Relaxed structures from a DFT study of interstitial Rh in Si3N4 (P63/m)

They can include metastable forms, forms that only their symmetry keeps from distorting, and reference structures, such as a clean host or a free molecule. Many lattices were held, and may come from another functional. Learned potentials proposed many of the starting structures, and made any amorphous part.

A supercell with the defect (96 N, 1 Rh and 72 Si atoms, net moment 1 μB), relaxed in HSE06:
169
Lattice="0 -13.173 0 11.4082 -6.5865 0 -3.8027 6.5865 11.6245" pbc="T T T"
N 8.627 -15.352 0.722
Si 5.396 -14.691 0.725
Si 10.027 -14.326 0.723
N 5.21 -12.966 0.725
N 8.98 -11.203 0.725
N 1.421 -11.133 0.748
Si -0.2 -10.506 0.742
Si 7.394 -10.501 0.726
N -0.006 -8.787 0.723
N 4.819 -8.754 0.728
N 7.595 -8.787 0.735
Si 1.588 -8.109 0.728
Si 9.187 -8.113 0.737
Si 6.224 -7.738 0.73
N 1.403 -6.381 0.726
N 8.94 -6.388 0.743
N 5.18 -4.612 0.727
Si 3.593 -3.911 0.726
N 1.018 -2.168 0.736
N 3.803 -2.193 0.729
Si 2.435 -1.137 0.742
N 10.386 -17.59 2.185
Si 7.816 -15.845 2.176
N 6.232 -15.139 2.177
N 2.419 -13.364 2.194
N 9.999 -13.377 2.176
Si 5.188 -12.019 2.181
Si 9.816 -11.651 2.177
Si 2.228 -11.637 2.196
N 3.817 -10.969 2.19
N 6.592 -11.003 2.18
Si 4.016 -9.253 2.181
N 10.021 -8.573 2.189
N 2.43 -8.549 2.182
N 6.19 -6.789 2.184
Si 1.38 -5.433 2.179
Si 8.973 -5.431 2.19
Si 6.011 -5.065 2.182
N 0.001 -4.39 2.181
N 2.782 -4.409 2.178
N 7.601 -4.385 2.186
Si 0.203 -2.675 2.194
N 8.625 -15.346 3.626
Si 5.394 -14.693 3.63
Si 10.029 -14.327 3.628
N 5.215 -12.969 3.632
N 1.377 -11.2 3.641
N 8.98 -11.203 3.631
Si -0.211 -10.5 3.637
Si 7.395 -10.499 3.632
N 0 -8.783 3.631
N 4.82 -8.758 3.636
N 7.601 -8.783 3.638
Si 1.592 -8.105 3.634
Si 9.191 -8.109 3.64
Si 6.223 -7.739 3.635
N 1.408 -6.38 3.633
N 9.011 -6.384 3.639
N 5.174 -4.616 3.634
Si 3.589 -3.911 3.633
N 1.017 -2.167 3.639
N 3.802 -2.196 3.633
Si 2.426 -1.151 3.64
Si 5.183 -12.019 5.084
Si 2.212 -11.651 5.093
N 3.804 -10.978 5.088
N 6.587 -11 5.085
Si 4.013 -9.262 5.086
N 2.428 -8.557 5.087
N -1.408 -6.791 5.08
N 6.196 -6.791 5.089
Si 1.379 -5.432 5.085
Si 8.985 -5.434 5.09
Si -1.591 -5.065 5.082
Si 6.013 -5.066 5.085
N 0 -4.389 5.085
N 2.781 -4.41 5.085
N 7.605 -4.392 5.082
Si 0.211 -2.672 5.091
Si 7.816 -2.676 5.075
N -1.376 -1.972 5.09
N 6.231 -1.972 5.08
N 2.395 -0.203 5.092
N -1.019 2.173 5.088
N 8.625 -15.351 6.524
N 5.211 -12.97 6.535
N 1.375 -11.199 6.542
N 8.982 -11.202 6.534
Si -0.212 -10.5 6.541
Si 7.395 -10.502 6.537
N -0.002 -8.783 6.539
N 4.823 -8.764 6.539
N 7.604 -8.786 6.543
Si 1.591 -8.108 6.539
Si 9.195 -8.109 6.542
Si -1.382 -7.742 6.531
Si 6.224 -7.743 6.54
N 1.408 -6.383 6.537
N 9.013 -6.385 6.54
N 5.175 -4.618 6.537
Si 3.591 -3.912 6.537
N 1.019 -2.173 6.542
N 3.803 -2.196 6.537
Si 5.396 -1.522 6.533
Si 2.422 -1.154 6.543
Si 5.177 -12.022 7.988
N 3.802 -10.976 7.99
N 6.589 -11.01 7.992
Si 4.015 -9.262 7.991
N 2.432 -8.554 7.991
N -1.413 -6.789 7.983
N 6.192 -6.796 7.992
Si 1.383 -5.434 7.989
Si -1.583 -5.061 7.984
Si 6.01 -5.072 7.989
N 0.007 -4.39 7.987
N 2.786 -4.416 7.989
N 7.601 -4.402 7.979
Si 0.21 -2.673 7.994
Si 7.821 -2.691 7.972
N -1.376 -1.969 7.994
N 6.235 -1.974 7.985
N 2.389 -0.203 7.993
Si -2.422 1.15 7.993
Si 2.209 1.522 7.995
N -1.015 2.165 7.991
Si 7.405 -10.505 9.435
N 0.006 -8.782 9.441
N 4.825 -8.768 9.446
Si 1.595 -8.105 9.444
Si -1.378 -7.747 9.426
Si 6.224 -7.741 9.446
N 1.409 -6.381 9.444
N -2.403 -4.582 9.433
N 5.177 -4.617 9.442
Si 3.589 -3.917 9.443
N 1.013 -2.17 9.446
N 3.788 -2.201 9.433
Si -2.213 -1.522 9.447
Si 5.376 -1.53 9.426
Si 2.416 -1.152 9.445
N -2.399 0.204 9.447
N 5.176 0.195 9.435
N 1.376 1.973 9.447
Si -0.213 2.675 9.445
N -2.74 4.35 9.406
N 7.601 -8.788 9.451
N 6.623 -11.06 10.899
N 3.808 -10.977 10.896
Si 4.012 -9.262 10.897
N 2.43 -8.555 10.897
N -1.37 -6.782 10.887
N 6.197 -6.788 10.896
Si 1.381 -5.429 10.896
Si 6.019 -5.058 10.896
Si -1.589 -5.043 10.899
N 0.008 -4.382 10.897
N 2.786 -4.415 10.897
N 7.608 -4.378 10.894
Si 0.211 -2.667 10.9
Si 7.822 -2.65 10.87
N -1.375 -1.965 10.899
N 6.178 -2.017 10.888
N 2.39 -0.204 10.899
Si 5.171 1.131 10.899
Si -2.426 1.159 10.898
Si 2.213 1.521 10.899
N -1.017 2.174 10.9
Rh -3.703 6.404 11.357
